With r2SCAN+rVV10 with HSE06 band edges, we obtain for Al on Si's site in Si2SeS3 (space group Cm) (in the growth that favours it most) (remark: further charges may be stable) a formation energy with Fermi level in mid gap of 0.35 eV.

Calculations on the point defect N_O in double perovskite lanthanum magnesium titanate (site 4e at 0.26 0.71 0.04, in the growth that favours it most) with r2SCAN with HSE06 band edges (remark: further charges may be stable) yield a formation energy with Fermi level in mid gap of 1.51 eV.